First-principles data

Crystal	Symmetry	Case	Theory	Remark	net magnetic moment μ [μB per atom]	experiment
SrLaFe2O6	P4/mmm	spins ferromagnetic	WC	-	0.64	-
Fe2Co3Ni3	Fmmm	-	GGA-PBE	-	1.49	-
VTaO4	I41md	+2% biaxial strain in the (001) plane	revTPSS	-	0.33	-
RuRhCo2	P3m1	-	GGA-PBEsol	doubtful	0.75	-
NaMnH4	Cmmm	-	PW91	-	0.48	-
Mn2BiCl	P-6m2	-	r²SCAN	-	0.00	-
MnPS3	C2/m	-0.8% biaxial strain in the (001) plane	DFT-LDA	-	0.00	-
CrWN2	P-62m	-	revPBE	-	0.38	-
MnFeNi2	Pmmm	-	PW91	-	1.91	-
Ca5HfMn4O15	R-3m	-	PBE+U	-	0.00	-
LiFeTiO4	C2	-	PBE0	-	0.00	LiFeTiO4 (spinel, Fd-3m): saturation moment per atom = 0.02 μB (quenched from 1000 °C)
Fe6PtO8	C2/m	-	PBE+U	-	0.00	-